Formula	Space group	Case	Functional	Result
TlGeSbBr6	P312	(11-20) surface, 10.7 Å film	DFT-r2SCAN	surface energy 0.11 J/m2
Nb₃Al₂C	P4₁32	-	MS-PBEl	calculated gap between filled and empty levels 0.000 eV
CrAl₅	C2/c	Al-site Ga (next to 9 Al and 3 Cr), sublattice concentration 1/30	PET-OMat-S (machine-learned potential)	substitution energy 0.27 eV
Mg₂CdZnTe₄	Amm2	neutral Cd-on-Zn antisite defect, cell size N_atoms = 48	DFT-HSE06	mean outward shift of the defect site's first shell of neighbours 0.143 Å; largest shift of a host atom 0.146 Å